r²SCAN-D4//ωB97X-D3(BJ) gives the gas-phase dissociation EtC≡CEt → CH3CHCCCH2CH3 + H (parent molecule: 3-hexyne) (remark: not checked against measurements) a bond cleavage energy at 0 K of 3.37 eV. r²SCAN-D4//ωB97X-D3(BJ) predicts that the reaction W(CO)3(N2)(g) → W(CO)3(g) + N2(g) (remark: not checked against measurements) has a bond cleavage energy at 0 K of 1.25 eV. ωB97M-V//ωB97X-D3(BJ) predicts that the dissociation of GeF3I into GeF2I and F in the gas phase (remark: not checked against measurements) has a bond cleavage energy at 0 K of 5.04 eV. PBE0-D3(BJ)//ωB97X-D3(BJ) gives the gas-phase dissociation ReF3 → ReF2 + F (remark: not checked against measurements) a bond cleavage energy at 0 K of 4.53 eV. ωB97M-V//ωB97X-D3(BJ) predicts that the gas-phase dissociation Hf(NMe2)2(NEtMe) → Hf(NMe2)(NEtMe) + NMe2 (remark: not checked against measurements) has a bond cleavage energy at 0 K of 3.74 eV. B2GP-PLYP-D3(BJ)//ωB97X-D3(BJ) gives vapor-phase Mo(C2H4) splitting into one molybdenum atom and C2H4 (remark: not checked against measurements) a bond cleavage energy at 0 K of 0.88 eV. PBE0-D3(BJ)//ωB97X-D3(BJ) predicts that the dissociation of RuFCl into RuF and Cl in the gas phase (remark: not checked against measurements) has a bond cleavage energy at 0 K of 4.31 eV. B2GP-PLYP-D3(BJ)//ωB97X-D3(BJ) predicts that the dissociation of InF(OH) into In(OH) and F in the gas phase (remark: not checked against measurements) has a bond cleavage energy at 0 K of 2.75 eV. B2GP-PLYP-D3(BJ)//ωB97X-D3(BJ) predicts that vapor-phase Ga(OAc) splitting into one gallium atom and OAc (remark: not checked against measurements) has a bond cleavage energy at 0 K of 4.72 eV. PBE0-D3(BJ)//ωB97X-D3(BJ) predicts that the gas-phase dissociation Hf(CH2Ph)Cl3 → Hf(CH2Ph)Cl2 + Cl (remark: not checked against measurements) has a bond cleavage energy at 0 K of 5.00 eV. PBE0-D3(BJ)//ωB97X-D3(BJ) predicts that the dissociation of TiBr4 into TiBr3 and Br in the gas phase (remark: not checked against measurements) has a bond cleavage energy at 0 K of 3.15 eV. r²SCAN-D4//ωB97X-D3(BJ) gives the reaction In(SiH3)2(g) → In(SiH3)(g) + SiH3(g) (remark: not checked against measurements) a bond cleavage energy at 0 K of 1.30 eV. r²SCAN-D4//ωB97X-D3(BJ) gives the dissociation of PCl2 into PCl and Cl in the gas phase (remark: not checked against measurements) a bond cleavage energy at 0 K of 3.38 eV. PBE0-D3(BJ)//ωB97X-D3(BJ) predicts that the reaction MgH(OH)(g) → MgH(g) + OH(g) (remark: not checked against measurements) has a bond cleavage energy at 0 K of 4.48 eV. r²SCAN-D4//ωB97X-D3(BJ) predicts that the gas-phase dissociation Ta(NtBu)F3 → Ta(NtBu)F2 + F (remark: not checked against measurements) has a bond cleavage energy at 0 K of 6.52 eV. CCSD(T)//ωB97X-D3(BJ) gives the gas-phase dissociation AlMe2(OiPr) → AlMe2 + OiPr (remark: not checked against measurements) a bond cleavage energy at 0 K of 5.18 eV.